With OFR2, we obtain for AgCu8 (C2/m) (remark: doubtful: it includes the strain energy of another functional's geometry) a ΔE (vs. P-31m phase) of -5.71 meV atom⁻¹.